Simulation summary

## Ba3Zr2O7 in I4/mmm, Cl on O's site, site 4e at 0 0 0.31
r2SCAN with HSE06 band edges results
(+/0) thermodynamic transition level above the valence band edge: 4.68 eV
(+/0) thermodynamic transition level below the conduction band edge: 0.00 eV

## Cu2CdSnTe4 in I-42m, antimony incorporated on the tin sublattice (Sb_Sn), Δμ at the growth limit of lowest defect ΔHf
r2SCAN+rVV10 with HSE06 band edges results
formation energy (charge +1, Fermi level at VBM): 0.40 eV
formation energy (charge 0, Fermi level at VBM): 0.76 eV
formation energy (charge -1, Fermi level at VBM): 1.52 eV

## YP5O14 (yttrium pentaphosphate) in C2/c, nitrogen incorporated on the oxygen sublattice (N_O), Wyck. 8f, x/a = 0.24, y/b = 0.24, z/c = 0.64
r2SCAN with HSE06 band edges results
remark: further charges may be stable
no. of unpaired electrons for defect charge 0: 1
no. of unpaired electrons for defect charge -1: 0.00

## SrRh2B2(010) surface in Fddd, outermost layer B, subsurface SrRh2
r²SCAN results
change in distance of the outermost B atoms from the slab midplane on relaxation: -0.28 angstrom

## sinoite (disilicon dinitride oxide), vacancy–fluorine complex (V_N–F_O)
PBE0 results
remark: F_O–v_N can rearrange into a lower defect; v_N(0) can rearrange into a lower defect; v_N can rearrange into a lower defect
association energy (positive = bound) for (F_O-V_N)^- formed from F_O^- + V_N^0: 1.35 eV

## LiGaO2 in Pna21, (010) surface, ending in LiGaO2 over LiGaO2, from the bulk band edges
HSE results
EA: 2.83 eV

## Ba12Cl5F19 in P-62m, (10-10) surface, ending in F over BaF, from the bulk band edges
HSE results
EA: -0.35 eV

## ferroelectric orthorhombic hafnium oxide, Hf–O antisite pair, charge: 0
r²SCAN results
remark: ends as another defect, in which an exchanged atom lies far from the site that it was given
formation energy of a close antisite pair: 17.27 eV

## Cu4SnP10(11-20) surface in R3m, outermost layer half a layer of Cu2P6, subsurface Cu2SnP4, from the bulk band edges
r²SCAN results
IP: 5.63 eV

## MgCdTe2 in P3m1, tellurium-on-cadmium antisite (Te_Cd), Δμ at the growth limit of lowest defect ΔHf
r2SCAN+rVV10 with HSE06 band edges results
ΔHf (EF = E_VBM + Eg/2): 1.69 eV

## orthorhombic yttrium fluoride in Pnma, interstitial fluorine (F_i)
r2SCAN with HSE06 band edges results
(+/0) thermodynamic transition level above the valence band edge: 1.39 eV
(+/0) thermodynamic transition level below the conduction band edge: 8.87 eV
(0/-) thermodynamic transition level above the valence band edge: 2.90 eV
(0/-) thermodynamic transition level below the conduction band edge: 7.36 eV

## AgCd2AlTe4 in I-42m, interstitial hydrogen atom (H_i)
r2SCAN+rVV10 with HSE06 band edges results
(+/-) thermodynamic transition level above the valence band edge: 0.93 eV
(+/-) thermodynamic transition level below the conduction band edge: 0.90 eV

## CaNi5(10-11) surface in P6/mmm, outermost layer half a layer of Ni, subsurface Ni and Ni and, on the other side, outermost layer half a layer of Ni, subsurface CaNi2
r²SCAN results
average surface formation energy: 1.91 J m⁻²
average of the principal surface stresses (mean of both faces, tension positive): 1.3 N/m

## LaScTeO6(10-10) surface in P-31c, outermost layer Sc (out of ScTe), subsurface 2 O, 2 O, Te (out of ScTe) and 2 O, from the bulk band edges
HSE results
EA: 1.58 eV

## Ta2O3(TeO3)2 in P2_1/c, chlorine incorporated on the oxygen sublattice (Cl_O), 4e site at (0.28, 0.07, 0.91), most favorable growth conditions for the defect
r2SCAN with HSE06 band edges results
remark: further charges may be stable
formation energy (charge +1, Fermi level at VBM): -1.96 eV
formation energy (charge -1, Fermi level at VBM): 5.58 eV

## GaN (gallium nitride), sulfur–lithium complex (S_N–Li_Ga)
HSE results
association energy (positive = bound) for (Li_Ga-S_N)^+ formed from Li_Ga^0 + S_N^+: 1.08 eV
association energy (positive = bound) for (Li_Ga-S_N)^0 formed from Li_Ga^- + S_N^+: 1.32 eV
association energy (positive = bound) for (Li_Ga-S_N)^- formed from Li_Ga^2- + S_N^+: 1.71 eV